Computed values

Calculations on Li on Zn's site next to Zn on Ga's site in InGaZnO4 (P2/m) (Ga and Zn ordered in rows, charge +1, spin 3/2, about C1 symmetry, nucleus: Zn with 4 O at 1.94 to 1.98 Å, 6.26 Å from the atom with the most spin) with DFT-HSE06 yield a quadrupole coupling eQVzz/h of ⁶⁷Zn of -6.42 MHz, a field-gradient asymmetry η of 0.80, a net spin on the atom (in its Voronoi cell) of 0.015 electrons, a net s spin on the atom (in its PAW sphere) of -0.007 electrons, a net p spin on the atom (in its PAW sphere) of -0.007 electrons and a net d spin on the atom (in its PAW sphere) of 0.030 electrons.

Calculations on Mn on C's site in C (Fd-3m) (net spin 1 μB at charge 0 and 0 μB at charge -1) with HISS (remark: such values missed their lab check) yield an emission width at 0 K (electron capture at charge 0) of 0.13 eV and an emission width at 0 K (hole capture at charge -1) of 0.12 eV.

With harmonic transition-state theory on r2SCAN+rVV10//rev-vdW-DF2, we obtain for the reaction Cu(hfac)(cod)* → Cu(cod)* + hfac* on Al-terminated θ-CuAl2(001) precovered with 1.6 CH3CH(CH2)CH3 per nm² (1.83 nm² cell, cod: 1,5-cyclooctadiene, hfac: hexafluoroacetylacetonate) (remark: the same calculation in rev-vdW-DF2 missed its lab check on clean surfaces' barriers; the layer has a lower arrangement that the search missed; the layer rearranges into a lower form than its reference; no saddle was found on the path; may be too fast, as any rise to the separated fragments isn't counted) a log10 of the reaction probability per collision from the gas (300 °C, if the layer doesn't block it) of 0.0.

Calculations on a C atom (in a molecule with no bond to the surface; bonded to N and 2 C; C-N 1.37 Å, C-C 1.40 to 1.41 Å) of intact adsorbed benzotriazole on β-Si3N4(0001) slab terminated by 6.0 NH2 and 6.0 NH per square nanometer of surface (adsorbed at a surface density of 0.67 × 10¹⁴ per cm²) with PBEsol ΔSCF on r2SCAN+rVV10 geometries (remark: not checked against measurements) yield a core-level C 1s binding-energy shift (relative to C bonded to N and 2 C in gaseous benzotriazole, 1.38, 1.40 and 1.41 Å from its heavy neighbours) of -1.60 eV.

With rev-vdW-DF2, we obtain for the reaction Pt(MeCp)* + O* → Pt(cyclo[C(CH2)CHCHCHCH])* + OH* on Pt(111) (remark: this method puts whole depositions too far uphill; an adsorbate's ring lies on the surface, and has nearly left its metal) a reaction energy (each species adsorbed separately) of -0.03 eV.

Calculations on a Si vacancy near the HfSiO4/Si(001) interface (0.4 Å into the Si from interface 1, the upper (001) face of Si against HfSiO4, at a site bonded to 2 O + 2 Si) with DFT-HSE06 (remark: one site in one model) yield a net spin moment (charge state -1) of 1 μB, a shortest distance across the vacancy, O-Si (charge state -1) of 1.71 Å and a largest Hirshfeld spin of one atom, on Si (charge state -1) of 0.53 μB.

With DFT-r2SCAN, we obtain for an O atom (bonded to 4 Zn; 3.17 Å from the defect) at an O vacancy (charge +2; the missing O was bonded to 2 Ga and 1 Zn; nearest metals Zn at 2.8 Å, Ga at 2.9 Å, Ga at 3.0 Å, Zn at 3.0 Å and Ga at 3.3 Å) in amorphous Ga-Zn-O with Ga:Zn = 1:2 (remark: such values missed their lab check; a learned potential made the glass; includes a lasting rearrangement of the glass) a quadrupole coupling C_Q of ¹⁷O of 2.18 MHz and a field-gradient asymmetry η of 0.53.

With ωB97X-D3(BJ), we obtain for In(CH3O)2(CH3) + CH3OH → In(CH3O)3 + CH4 (gas-phase protonolysis) a In-C distance (reacting bond in the first reactant) of 2.11 Å, a In-C Mayer bond order (reacting bond in the first reactant) of 1.09, a Hirshfeld charge on the In in the first reactant of 0.74 e, a H-O distance (reacting bond in the second reactant) of 0.96 Å and a H-O Mayer bond order (reacting bond in the second reactant) of 0.98.

Calculations on TiBr4 adsorbed on Al-terminated Al3Ti(110) precovered with 5.7 C2H5 per nm² (1.4 nm² cell) with RPBE//rev-vdW-DF2 (remark: the same calculation in rev-vdW-DF2 missed its lab check on clean surfaces; the program warned about an electronic state; it binds differently on the clean surface) yield a change in adsorption energy from the clean surface (positive if weaker) of 1.26 eV.

Calculations on the reaction CH3CH(CH3)OH* → CH3CH(CH2)OH* + H* on Ru(0001) precovered with 1.3 dmpd per nm² (1.59 nm² cell, dmpd: 2,4-dimethylpentadienyl) with r2SCAN+rVV10//rev-vdW-DF2 (remark: the same calculation in rev-vdW-DF2 missed its lab check on clean surfaces' barriers; any barrier to entering the layer is left out) yield an energy of the transition state relative to the gas-phase reactant of -0.31 eV.

Calculations on Cl transfer to the surface (WCl5* → WCl4* + Cl*) on the Si-terminated (112) slab of tetragonal WSi2 with a preadsorbed I layer of 5.6 atoms nm⁻² (in-plane cell area 1.24 nm²) with harmonic transition-state theory on RPBE//rev-vdW-DF2 (remark: the surface itself rearranges; the layer rearranges into a higher form than its reference, and a lower one may exist; the layer has a lower arrangement that the search missed; may include a further rebuilding of the surface; may be too fast, as any rise to the separated fragments isn't counted; the reactant is unbound in this method, so this means little) yield a log10 of the forward rate constant in s⁻¹ (200 °C) of 13.0, a log10 of the forward rate constant in s⁻¹ (300 °C) of 13.1 and a log10 of the forward rate constant in s⁻¹ (400 °C) of 13.1.

Calculations on Co_3 adsorbed on Si(100)-(2×1) with every dimer terminated as OH–Si–Si–H and all OH ends on the same side of the row (putative ground state, reactive adsorption included) with r2SCAN+rVV10 (remark: may include a change of the surface itself; an atom lies within the surface; the lowest form lies wholly beneath the top layer; it reacts with the surface, and a lower structure may well be missing) yield a shortest Co-Co distance within the cluster of 2.40 Å, a shortest distance to a surface Si atom of 2.27 Å, a net Bader charge on the cluster of -0.48 e, a net Hirshfeld spin moment on the cluster of 2.9 μB and an adhesion energy against the free cluster frozen in this shape (positive if bound) of 7.97 eV.

With DFT-HSE06, we obtain for niobium on the gallium site in cubic GaAl3P4 (gallium aluminum phosphide) (#215) (ordered alloy) (remark: less sure for a partly filled d or f shell) a transition level above valence band (+1/0) of 0.90 eV and a transition level below conduction band (+1/0) of 1.40 eV.

Calculations on Ta on Zr's site next to interstitial H in monoclinic ZrO2 (P21/c) (charge -1, C1 symmetry, local vibrational mode: the highest of 3, mainly a stretch of Ta-H) with DFT-r2SCAN yield a share of the mode's kinetic energy (on the defect's H) of 0.99.

Calculations on the intermediate in the aqueous cleavage of the Si-H bond of Si(SiH3)F2-H (a cluster model of silicon) by HF with H3O⁺ (3 further explicit waters, etchant at 1 mol/L, its parts already together, associative path; at this point: adduct) with ωB97M-V/SMD//B3LYP-D4 yield a Si-H Wiberg bond order (bond to the leaving group) of 0.87, an intrinsic atomic orbital charge on the central Si of 1.35 e and an intrinsic atomic orbital charge on the leaving H of -0.21 e.

With DFT-r2SCAN, we obtain for a Ga atom (bonded to 4 O; 2.50 Å from the defect) at an O vacancy (charge +2; the missing O was bonded to 3 Ga; nearest metals Ga at 1.8 Å, Ga at 2.5 Å, Ga at 2.5 Å, Ga at 2.5 Å and Ga at 3.1 Å) in amorphous Ga2O3 (a-Ga2O3) (remark: not checked against measurements; a learned potential made the glass; includes a lasting rearrangement of the glass; without the cell's charged background, about 0.2 eV higher per unit of positive charge; with the core hole its sign may differ) an initial-state Ga 1s binding-energy shift (relative to its element's mean in the defect-free film) of 0.32 eV and an initial-state Ga 1s binding-energy shift (relative to the same atom without the defect) of 0.28 eV.